DFT results

LuNi2O4 in Fd-3m by r²SCAN+U => nearest neighbours (Ni–O) 2.03 Å, nearest neighbours (Lu–O) 2.08 Å
tetragonal CoIr3 in I4/mmm by r²SCAN => nearest neighbours (Co–Ir) 2.67 Å, nearest neighbours (Ir–Ir) 2.67 Å
tetragonal BiFLa2N in I-4m2 by r²SCAN => nearest neighbours (La–F) 2.41 Å, nearest neighbours (La–N) 2.41 Å, nearest neighbours (La–Bi) 3.70 Å
rhombohedral F6NaRb4 in R-3c by r²SCAN => nearest neighbours (Na–F) 2.30 Å, nearest neighbours (Rb–F) 2.74 Å
hexagonal Al3Mg3PtSn2 in P-62m by r²SCAN => nearest neighbours (Pt–Al) 2.60 Å, nearest neighbours (Mg–Pt) 2.67 Å, nearest neighbours (Al–Sn) 2.83 Å
CsLi2F3 in Cmcm by r²SCAN => nearest neighbours (Li–F) 1.79 Å, nearest neighbours (Cs–F) 3.15 Å
tetragonal IrPPd in P4/nmm by r²SCAN => nearest neighbours (Pd–P) 2.24 Å, nearest neighbours (Ir–P) 2.36 Å
Hf9W4As in P63/mmc by r²SCAN => nearest neighbours (W–W) 2.72 Å, nearest neighbours (Hf–As) 2.73 Å, nearest neighbours (Hf–W) 2.88 Å
C6H16Cl2N12O in Cmc21 by r²SCAN+rVV10 => nearest neighbours (H–O) 0.98 Å, nearest neighbours (H–N) 1.01 Å, nearest neighbours (C–N) 1.32 Å, nearest neighbours (H–Cl) 2.21 Å
monoclinic Ag5CsF8 in C2/m by r²SCAN => nearest neighbours (Ag–F) 2.12 Å, nearest neighbours (Cs–F) 3.04 Å
Hf3TiP4 in P3m1 by r²SCAN => nearest neighbours (Ti–P) 2.45 Å, nearest neighbours (Hf–P) 2.55 Å
monoclinic MnNbOF5·4H2O in P21 by r²SCAN+U+rVV10 => nearest neighbours (O–H) 0.97 Å, nearest neighbours (Nb–O) 1.75 Å, nearest neighbours (H–F) 1.76 Å, nearest neighbours (Nb–F) 1.95 Å, nearest neighbours (Mn–O) 2.10 Å
triclinic Ba2F10HP in P-1 by r²SCAN => nearest neighbours (H–F) 1.14 Å, nearest neighbours (P–F) 1.61 Å, nearest neighbours (Ba–F) 2.53 Å
orthorhombic CuNaNpSe3 in Cmcm by r²SCAN => nearest neighbours (Cu–Se) 2.41 Å, nearest neighbours (Np–Se) 2.83 Å, nearest neighbours (Na–Se) 3.10 Å
orthorhombic Dy5In4Ni2 in Pbam by r²SCAN => nearest neighbours (Dy–Ni) 2.73 Å, nearest neighbours (Ni–In) 2.82 Å, nearest neighbours (Dy–In) 3.14 Å
tetragonal Al5HfRh2 in I4/mmm by r²SCAN => nearest neighbours (Rh–Al) 2.47 Å, nearest neighbours (Hf–Al) 2.87 Å
monoclinic C12H15BrN2O2 in P21/m by r²SCAN+rVV10 => nearest neighbours (C–H) 1.09 Å, nearest neighbours (O–N) 1.22 Å, nearest neighbours (C–N) 1.31 Å, nearest neighbours (C–C) 1.42 Å, nearest neighbours (C–Br) 1.87 Å
tetragonal In2LaPd2 in I4/mmm by r²SCAN => nearest neighbours (Pd–Pd) 2.66 Å, nearest neighbours (Pd–In) 2.73 Å, nearest neighbours (La–Pd) 3.37 Å
monoclinic In2SnZn2 in P2/m by r²SCAN => nearest neighbours (Zn–Zn) 2.47 Å, nearest neighbours (Zn–Sn) 2.69 Å, nearest neighbours (Zn–In) 3.03 Å
orthorhombic Ga2Sc3Y in Pmc21 by r²SCAN => nearest neighbours (Sc–Ga) 2.74 Å, nearest neighbours (Y–Ga) 3.05 Å
Sc3Mg2In in P-3m1 by r²SCAN => nearest neighbours (Sc–Mg) 3.03 Å, nearest neighbours (Sc–In) 3.09 Å
hexagonal NiSn3 in P63/m by r²SCAN => nearest neighbours (Ni–Sn) 2.72 Å
monoclinic BaF6MgRb2 in P21/c by r²SCAN => nearest neighbours (Mg–F) 2.00 Å, nearest neighbours (Ba–F) 2.54 Å, nearest neighbours (Rb–F) 2.83 Å
Ta4WMo5 in P4/mmm by r²SCAN => nearest neighbours (W–Mo) 2.74 Å, nearest neighbours (Ta–Mo) 2.77 Å
monoclinic C6H13O3PSe in Cc by r²SCAN+rVV10 => nearest neighbours (C–H) 1.09 Å, nearest neighbours (C–O) 1.46 Å, nearest neighbours (P–O) 1.47 Å, nearest neighbours (C–C) 1.53 Å, nearest neighbours (C–Se) 1.97 Å
triclinic Ni7Pt4Ta in P-1 by r²SCAN => nearest neighbours (Ni–Pt) 2.52 Å, nearest neighbours (Ni–Ni) 2.55 Å, nearest neighbours (Ta–Ni) 2.56 Å
monoclinic Gd(C2O4)Cl·3H2O in P21/c by r²SCAN+rVV10 => nearest neighbours (H–O) 0.97 Å, nearest neighbours (C–O) 1.24 Å, nearest neighbours (H–Cl) 2.15 Å, nearest neighbours (Gd–O) 2.37 Å
MgTa2Pd9 in P4/mmm by r²SCAN => nearest neighbours (Ta–Pd) 2.67 Å, nearest neighbours (Pd–Pd) 2.74 Å, nearest neighbours (Mg–Pd) 2.78 Å
SrPd2Si2 in P4/nmm by r²SCAN => nearest neighbours (Pd–Si) 2.47 Å, nearest neighbours (Sr–Pd) 3.27 Å
hexagonal GaPdZr in P-6m2 by r²SCAN => nearest neighbours (Pd–Ga) 2.54 Å, nearest neighbours (Zr–Pd) 2.98 Å
Ba4AgGa5Se12 in P-4 by r²SCAN+rVV10 => nearest neighbours (Ga–Se) 2.38 Å, nearest neighbours (Ag–Se) 2.61 Å, nearest neighbours (Ba–Se) 3.29 Å
orthorhombic NbRh2Sb2Y in Pmn21 by r²SCAN => nearest neighbours (Nb–Rh) 2.48 Å, nearest neighbours (Rh–Sb) 2.62 Å, nearest neighbours (Y–Rh) 2.81 Å